First-principles data

Task: estimate the DFT-r2SCAN result for an In atom (neighbours O at 2.10, 2.17, 2.17, 2.25, 2.28 and 2.38 Å; nearest metal Ga at 3.05 Å; 4.31 Å from the defect) at an O vacancy (charge +1; the missing O was bonded to 1 In and 2 Ga; nearest metals Ga at 1.6 Å, Ga at 2.8 Å, In at 2.8 Å, In at 2.9 Å and Zn at 3.2 Å) in amorphous phase of In-Ga-Zn-O with 1:2:1 cation stoichiometry (remark: a learned potential made the glass; this form is never the stable one in HSE06).
Answer: atomic s spin population ρ$_s$ in the PAW sphere 0.004 electrons, p contribution to the atom's net spin in its projector augmented-wave (PAW) sphere 0.000 electrons and on-site d spin population (PAW sphere) 0.000 electrons

Q: What does r2SCAN+rVV10 give for wurtzite-type AlN with strontium substituted on 8.33% and germanium on 8.33% of the cation sites (stress-free, one quasi-random Al40Sr4Ge4N48 cell)?
A: The mean q$_B$(Al) is 2.49 e, the mean q$_B$(Sr) is 1.41 e, the mean q$_B$(Ge) is 2.05 e and the mean q$_B$(N) is -2.36 e.

Task: estimate the r2SCAN ΔSCF on r2SCAN+rVV10 geometries result for a C atom (bonded to 2 H, C and Si) of intact adsorbed Si(nPr)Cl3 on pristine TiN (100) facet (coverage 0.86 per nm²) (remark: not checked against measurements; at best metastable, as a reacted form is lower; a bond of the surface opens).
Answer: initial-state part of the C 1s shift (relative to C bonded to 2 H, C and Si in gaseous Si(nPr)Cl3, after adding the adsorbate-free surface's work function) -1.01 eV

Q: What does ωB97M-V without VV10//ωB97X-D3(BJ) give for gaseous Ir(MeCp)(C2H4)2 (name: bis(ethylene)(methylcyclopentadienyl)iridium) (remark: not checked against measurements)?
A: The orientationally averaged static electronic polarizability is 21.9 Å^3.

Q: What does RPBE ΔSCF on r2SCAN+rVV10 geometries give for a C atom (bonded to H and 2 C; one of 2 alike) of gaseous bis(acetylacetonato)platinum (Pt(acac)2) (isolated molecule) (remark: its lab check passed, but lacked some of these elements)?
A: The E$_B$(C 1s) (E$_{vac}$ = 0, calibrated to one experimental line) is 289.44 eV and the C 1s chemical shift referenced to the carbon atom bonded to 4 H in the free CH$_4$ molecule is -1.40 eV.

Task: estimate the PBE0-D3(BJ)//ωB97X-D3(BJ) result for the gas-phase EI fragmentation pathway RuH$_2$(PF$_3$)$_4$ + e⁻ → RuH(PF$_3$)$_4$ + H⁺ + 2e⁻ (remark: not checked against measurements).
Answer: reaction threshold energy from thermochemistry at 0 K 16.70 eV

Task: estimate the rev-vdW-DF2//r2SCAN+rVV10 result for the reaction O-SiH2(NEt2)* + O → O-SiH(NEt2)* + OH (hydrogen abstraction by a radical; following O-H* + SiH2(NEt2)2 → O-SiH2(NEt2)* + HNEt2; the grafted Si is bonded to one O of the surface) on α-cristobalite SiO2(101) with 4.9 single silanols per nm² (1.63 nm² cell) (remark: not checked against measurements; the path was followed in a higher electronic state).
Answer: pre-desorption reaction energy, from separated reactants to adsorbed products -6.64 eV and product desorption energy 6.01 eV

Task: estimate the LAK result for rock-salt SSc in Fm-3m (r2SCAN structure).
Answer: average Fermi velocity 7.93 ×10⁵ m/s